DFT results

At the BLYP level, a (10$\bar{1}$1)-oriented film of Fe$_{3}$SnGe (about 8 Å thick, orientation given in the ordered crystal's axes, with cobalt in place of the outermost iron) shows an E$_{vac}$ − E$_{F}$ of 4.08 eV.